Computed values

Compound	Symmetry	Case	Theory	Remark	Result
Mo2V2S5Se3	Pm, no. 6	point defect Va(V)^{×} (next to 1 S and 5 Se), 24 atoms/cell	r²SCAN+D3(BJ)	doubtful: the cell, or its vacuum, may be too small for this result	density of states within about 0.4 eV of the Fermi level 0.359 states/eV per atom
Sn6GeSi5	Pm	Sb substituting for Si (site 3 of 5), 1 in 10	r2SCAN meta-GGA	-	substitution energy 0.3 eV